Computed values

| Crystal | System | Functional | Remark | Result |
|---|---|---|---|---|
| Ti(0001) with 3.4 Br per nm² on its terrace | etch step *TiBr + *Br → TiBr2(g) (the Ti is an adatom, and takes Br from the terrace), 1.19 nm² cell | transition-state theory on r²SCAN+rVV10 | not checked against measurements; a higher saddle may lie on the way; r2SCAN+rVV10's magnetism here may be an artefact; the products lie above the transition state | lg(k/s⁻¹) for passage over the barrier at 25 °C 10.9; lg(k/s⁻¹) for passage over the barrier at 250 °C 11.7; lg(k/s⁻¹) for passage over the barrier at 600 °C 12.0 |
| otherwise H-saturated Si(001)-2×1 with in-plane strain ε∥ = +3.0% | reaction Cl* + H* → HCl(g) (recombinative desorption) with one atom from each of two neighbouring top atoms that aren't dimerised (SiH-Cl and SiH-H), 2.51 nm² cell | transition-state theory on ωB97M-V//r²SCAN+rVV10 with a CCSD(T) cluster correction | r2SCAN+rVV10 missed its lab check on barriers; a lower path may exist | log10[k(400 °C)/s⁻¹] -4.8; log10[k(600 °C)/s⁻¹] -0.8; log10[k(800 °C)/s⁻¹] 1.8; log10[k(1000 °C)/s⁻¹] 3.6 |
| otherwise adsorbate-free Ge(001)-(2×1) | reaction H* + H* → H2(g) (recombinative desorption) at neighbouring atoms of two dimers in one row (Ge-H and Si-H), 2.56 nm² cell | transition-state theory on r²SCAN+rVV10 | this method missed its lab check on barriers | log10[k(300 °C)/s⁻¹] -1.8; log10[k(400 °C)/s⁻¹] 0.4; log10[k(500 °C)/s⁻¹] 2.1 |
| SiO2(101) surface (α-cristobalite) bearing 4.9 OH/nm² as single silanols | reaction O-H* + SiH3(NSi2H6) → O-SiH3* + disilazane (first ligand exchange), 1.63 nm² cell | transition-state theory on ωB97M-V//r²SCAN+rVV10 | r2SCAN+rVV10 missed its lab check on barriers | log10 k (s⁻¹) for barrier crossing from the adsorbed state, 300 °C 4.1; log10 k (s⁻¹) for barrier crossing from the adsorbed state, 400 °C 5.1 |
| clean Si(001)-2×1, with one Sn atom in the nearest like top site that isn't bonded to the site | reaction SiH4(g) → SiH3* + H* (dissociative adsorption) at the two atoms of one dimer (bare Si and bare Si), 2.36 nm² cell | transition-state theory on r²SCAN+rVV10 | this method missed its lab check on barriers | log10 k (s⁻¹) for barrier crossing from the adsorbed state, 800 °C 10.9; log10 k (s⁻¹) for barrier crossing from the adsorbed state, 1000 °C 11.0 |
| otherwise Cl-covered Ge(001)-2×1 | reaction H* + H* → H2(g) (recombinative desorption) at the two atoms of one dimer (Ge-H and Ge-H), 2.56 nm² cell | transition-state theory on HSE06-D3(BJ)//r²SCAN+rVV10 with a ωB97M-V cluster correction | r2SCAN+rVV10 missed its lab check on barriers | log10[k(300 °C)/s⁻¹] -8.0; log10[k(400 °C)/s⁻¹] -4.7; log10[k(500 °C)/s⁻¹] -2.3 |
| OH-terminated β-Ga2O3(010) with 5.8 terminal OH/nm² plus 5.8 bridging OH/nm² | reaction O-H* + O-GaEt2* → (O)2GaEt* + C2H6 (later ligand exchange; following O-H* + GaEt3 → O-GaEt2* + C2H6; the grafted Ga is bonded to one O and one OH of the surface), 1.37 nm² cell | transition-state theory on rev-vdW-DF2//r²SCAN+rVV10 | r2SCAN+rVV10 missed its lab check on barriers | log10[k(100 °C)/s⁻¹] 5.7; log10[k(200 °C)/s⁻¹] 7.3; log10[k(300 °C)/s⁻¹] 8.4; log10[k(400 °C)/s⁻¹] 9.1 |
| unpassivated, adsorbate-free Ge(001) surface, 2×1 | reaction Sn (adatom) + Ge (top layer) → Sn (top layer) + Ge (adatom) (an adatom's exchange into the top layer), 2.56 nm² cell | transition-state theory on HSE06-D3(BJ)//r²SCAN+rVV10 | not checked against measurements; its electronic state is in doubt | log10[k(300 °C)/s⁻¹] 6.9; log10[k(400 °C)/s⁻¹] 7.7; log10[k(500 °C)/s⁻¹] 8.3 |
| bare amorphous InGaZnO4 | etch step CCl4(g) → CCl3 (on 1 Ga and 1 O) + Cl (on 2 Zn) (CCl4 breaking its C-Cl bond), 1.16 nm² cell | transition-state theory on r²SCAN+rVV10 | not checked against measurements; one patch of a glass that a learned potential made; the saddle may be that of another motion | log10 k (k in s⁻¹) at 25 °C, starting from the adsorbed state 5.3; log10 k (k in s⁻¹) at 250 °C, starting from the adsorbed state 8.6; log10 k (k in s⁻¹) at 600 °C, starting from the adsorbed state 10.4 |
| hydroxylated rutile SnO2(110) with 4.7 terminal and 4.7 bridging OH groups per nm² | reaction O-H* + MoO2Cl2 → O-MoO2Cl* + HCl (first ligand exchange), 1.29 nm² cell | transition-state theory on r²SCAN+rVV10 | this method missed its lab check on barriers; sensitive to the slab's thickness | log10 k (s⁻¹) for barrier crossing from the adsorbed state, 400 °C 8.8 |
| GaAs(110) clean surface | reaction N (adatom) + As (top layer) → N (top layer) + As (adatom) (an adatom's exchange into the top layer), 1.35 nm² cell | transition-state theory on rev-vdW-DF2//r²SCAN+rVV10 | not checked against measurements | decadic logarithm of the kinetic constant in 1/s for an intermediate crossing the barrier at 400 °C 4.2; decadic logarithm of the kinetic constant in 1/s for an intermediate crossing the barrier at 550 °C 5.7; decadic logarithm of the kinetic constant in 1/s for an intermediate crossing the barrier at 700 °C 6.8 |
| bixbyite In2O3(111) with a bridging hydroxyl coverage of 3.4 OH/nm² | reaction OH* + MeSO3H → O3SMe* + H2O (surface group's replacement), 1.78 nm² cell | transition-state theory on r²SCAN+rVV10 | not checked against measurements; a barrierless path may exist; a higher saddle may lie on the way; a lower path may exist; the product isn't quite the equation's; the products lie above the transition state; the saddle covers only a later part of the step | log10 of the rate constant in s⁻¹ from the start of the path at 100 °C 11.3; log10 of the rate constant in s⁻¹ from the start of the path at 200 °C 11.6; log10 of the rate constant in s⁻¹ from the start of the path at 300 °C 11.9; log10 of the rate constant in s⁻¹ from the start of the path at 400 °C 12.0 |